DFT results

tin(II) oxide, ultrathin sheet
functional: DFT (LDA)
VBM depth below vacuum: 5.70 eV